Simulation summary

| Compound | System | Theory | Remark | Result |
|---|---|---|---|---|
| hydroxylated w-ZnO(0001) with a bridging OH coverage of 5.6 nm⁻² | S atom (bonded to H and C, and to Zn of the surface; donating an H bond to O) of intact adsorbed EtSH, at a coverage of 0.92/nm² | r²SCAN ΔSCF on r²SCAN+rVV10 geometries | not checked against measurements; the slab has an unscreened polarization field; at best metastable, as a reacted form is lower; a bond of the surface opens | S 2p3/2 XPS chemical shift with respect to gaseous ethanethiol (S bonded to H and C) -1.85 eV; initial-state part of the S 2p3/2 shift (relative to S bonded to H and C in gaseous EtSH) -0.02 eV; final-state (screening) part of the S 2p3/2 shift (relative to S bonded to H and C in gaseous EtSH) -1.83 eV |
| hydroxylated β-Ga₂O₃(010) at a terminal OH coverage of 5.8 nm⁻² and a bridging OH coverage of 5.8 nm⁻² | S atom (in CH3O3S; bonded to 3 O and C; accepting an H bond from O) of the adsorbed product of the step OH* + MeSO3H → O3SMe* + H2O, at a coverage of 0.73/nm² | r²SCAN ΔSCF on r²SCAN+rVV10 geometries | not checked against measurements; the product may have lower forms | ΔBE(S 2p3/2) vs. S bonded to 3 O and C in CH3SO3H(g) -1.42 eV; initial-state part of the S 2p3/2 shift (relative to S bonded to 3 O and C in gaseous MeSO3H) -0.10 eV; final-state (screening) part of the S 2p3/2 shift (relative to S bonded to 3 O and C in gaseous MeSO3H) -1.32 eV |
| bare TiN (100) substrate | S atom (bonded to Ti of the surface) of adsorbed atomic S, at a coverage of 0.86/nm² | PBEsol ΔSCF on r²SCAN+rVV10 geometries | not checked against measurements; a bond of the surface opens | XPS chemical shift of S 2p3/2 vs. S bonded to 2 H in H₂S(g) (adsorbate-free surface work function added) -7.24 eV |
| H–Si(111) (one Si–H bond per top-layer atom) | S atom (bonded to 2 Si of the surface) of adsorbed atomic S, at a coverage of 0.87/nm² | r²SCAN ΔSCF on r²SCAN+rVV10 geometries | not checked against measurements; at best metastable, as a reacted form is lower; a bond of the surface opens | ΔBE(S 2p3/2) vs. gas-phase H₂S (reference S bonded to 2 H) -3.93 eV; initial-state part of BE(S 2p3/2) − BE(2p3/2 of S bonded to 2 H in H₂S gas) -0.39 eV; screening contribution to the S 2p3/2 binding energy shift with respect to S bound to 2 H atoms in gaseous H₂S -3.54 eV |
| low-cristobalite SiO₂ (101) facet carrying trimethylsilyloxy groups at 2.4/nm² and OH at 2.4/nm² | S atom (bonded to O of the surface; accepting 2 H bonds from O) of adsorbed atomic S, at a coverage of 0.61/nm² | HSE06 ΔSCF on r²SCAN+rVV10 geometries | not checked against measurements; one of several forms of this termination; at best metastable, as a reacted form is lower; less sure, as electrons probably drifted into a level that the hole pulls down | ΔBE(S 2p3/2) vs. gas-phase H₂S (reference S bonded to 2 H) -2.39 eV |
| uncovered (100) face of Si₀.₅Ge₀.₅, reconstructed into asymmetric dimers with primitive (2×2) periodicity | S atom (bonded to 2 H, and to Si of the surface) of intact adsorbed H2S, at a coverage of 0.82/nm² | r²SCAN ΔSCF on r²SCAN+rVV10 geometries | not checked against measurements; one random arrangement of the alloy; at best metastable, as a reacted form is lower | ΔBE(S 2p3/2) vs. gas-phase H₂S (reference S bonded to 2 H) -0.86 eV; initial-state part of BE(S 2p3/2) − BE(2p3/2 of S bonded to 2 H in H₂S gas) 2.52 eV; screening contribution to the S 2p3/2 binding energy shift with respect to S bound to 2 H atoms in gaseous H₂S -3.38 eV |
| gaseous butanethiol (BuSH) | S atom (bonded to H and C), free molecule | all-electron r²SCAN ΔSCF on r²SCAN+rVV10 geometries | - | ΔBE(S 2p3/2) vs. gas-phase H₂S (reference S bonded to 2 H) -1.15 eV |
| bare (110)-oriented tungsten surface | S atom (bonded to 3 O and C) of intact adsorbed MeSO3H, at a coverage of 0.88/nm² | RPBE ΔSCF on r²SCAN+rVV10 geometries | not checked against measurements; at best metastable, as a reacted form is lower | core-level S 2p3/2 binding-energy shift (relative to S bonded to 3 O and C in gaseous MeSO3H, after adding the adsorbate-free surface's work function) -1.27 eV |
| clean (0001) surface of hexagonal La₂O₃ | S atom (in SH; bonded to H, and to 3 La of the surface) of reacted H2S (split into SH (on La) and H (on O)), at a coverage of 0.83/nm² | HSE06 ΔSCF on r²SCAN+rVV10 geometries | not checked against measurements; other products may be lower; a little less sure, as it converged slowly | ΔBE(S 2p3/2) vs. gas-phase H₂S (reference S bonded to 2 H) -4.09 eV |
| bare Co(0001) | S atom (bonded to 3 Co of the surface) of reacted SOCl2 (split into S (on Co), O (on Co) and 2 × Cl (on Co)), coverage 1.19 per nm² | r²SCAN ΔSCF on r²SCAN+rVV10 geometries | not checked against measurements; other products may be lower | vacuum-referenced S 2p3/2 BE shift (WF of the adsorbate-free surface added) from S coordinated to O and 2 Cl in SOCl₂ vapor -8.57 eV; initial-state part of the S 2p3/2 shift (relative to S bonded to O and 2 Cl in gaseous SOCl2, after adding the adsorbate-free surface's work function) -4.52 eV; final-state (screening) part of the S 2p3/2 shift (relative to S bonded to O and 2 Cl in gaseous SOCl2, after adding the adsorbate-free surface's work function) -4.05 eV |